Calculated properties

| formula | space group | case | theory | result | expt. |
|---|---|---|---|---|---|
| Cd1 Cu2 Ge1 S2 Se2 | Fmm2 | - | DFT (r2SCAN) | lattice constant a 7.947 Å; lattice constant b 7.973 Å; lattice constant c 10.79 Å; density 5.189 g/cm³; mean distance to the nearest neighbour 2.342 Å; mean distance from S to its 4 nearest neighbours 2.356 Å | - |
| Li1 Na1 S2 Zn1 | P3m1 | - | hybrid DFT (HSE06) | lattice constant a 3.956 Å; lattice constant c 6.800 Å; density 2.873 g/cm³; mean distance to the nearest neighbour 2.448 Å | Li1 Na1 S2 Zn1 (P-3m1): density = 2.885 g/cm³ (calculated from X-ray cell) |
| double perovskite Ba2CdWO6 | - | - | DFT (r2SCAN) | lattice constant a 8.363 Å; density 7.574 g/cm³; mean distance to the nearest neighbour 2.162 Å | - |
| Ca1 N1 Pt1 | P42/mmc | +4.5% biaxial strain parallel to (110) | DFT (r2SCAN) | lattice constant a 3.788 Å; lattice constant c 7.370 Å; density 7.857 g/cm³; mean distance to the nearest neighbour 2.143 Å; shortest distance from N to its first shell of neighbours 1.894 Å; longest distance from N to its first shell of neighbours 1.894 Å | - |
| Ga1 H1 K1 Sb1 | R3m | - | DFT (r2SCAN) | lattice constant a 4.320 Å; lattice constant c 19.04 Å; density 3.749 g/cm³; mean distance to the nearest neighbour 2.167 Å; mean distance from Ga to its nearest neighbour 1.634 Å | - |
| Mg4 S1 Te3 | Cm | -1% biaxial strain parallel to (001) | DFT (r2SCAN) | lattice constant a 14.54 Å; lattice constant b 4.382 Å; lattice constant c 7.738 Å; density 3.499 g/cm³; mean distance to the nearest neighbour 2.622 Å; shortest distance from S to its first shell of neighbours 2.459 Å | - |
| Al1 Ga3 N6 Sc2 | Cmmm | - | hybrid DFT (HSE06) | lattice constant a 4.324 Å; lattice constant b 12.78 Å; lattice constant c 4.311 Å; density 5.718 g/cm³; mean distance to the nearest neighbour 2.087 Å | - |
| Al1 N2 Sc1 | I41/amd | -3% biaxial strain parallel to (110) | hybrid DFT (HSE06) | lattice constant a 4.335 Å; lattice constant c 8.099 Å; density 4.367 g/cm³; mean distance to the nearest neighbour 1.973 Å; shortest distance from Sc to its first shell of neighbours 2.128 Å; longest distance from Sc to its first shell of neighbours 2.170 Å | - |
| CsNa2BiBr6 | R3 | +2.4% biaxial strain in the (0001) plane | DFT (r2SCAN) | lattice constant a 7.850 Å; lattice constant c 20.46 Å; density 3.958 g/cm³; mean distance to the nearest neighbour 2.975 Å; shortest distance from Na to its first shell of neighbours 2.964 Å; longest distance from Na to its first shell of neighbours 3.090 Å | - |
| C1 Ge1 Si2 | Fmm2 | uniaxial [001] strain of -1.6% | DFT (r2SCAN) | lattice constant a 3.503 Å; lattice constant b 8.892 Å; lattice constant c 8.332 Å; density 3.604 g/cm³; mean distance to the nearest neighbour 1.953 Å; shortest distance from Si to its first shell of neighbours 1.921 Å | - |
| wurtz-stannite Ag2ZnSiS4 | - | +2% biaxial strain parallel to (001) | DFT (r2SCAN) | lattice constant a 7.469 Å; lattice constant b 7.185 Å; lattice constant c 6.346 Å; density 4.265 g/cm³; mean distance to the nearest neighbour 2.267 Å; shortest distance from S to its first shell of neighbours 2.130 Å | unstrained Ag2ZnSiS4 (monoclinic, Pc): density = 4.366 g/cm³ (calculated from X-ray cell) |
| Ca2 I1 N1 | P63/mmc | at 1.5 gigapascals | DFT (r2SCAN) | lattice constant a 3.776 Å; lattice constant c 14.36 Å; density 4.141 g/cm³; mean distance to the nearest neighbour 2.673 Å; shortest distance from I to its first shell of neighbours 3.245 Å; longest distance from I to its first shell of neighbours 3.245 Å | - |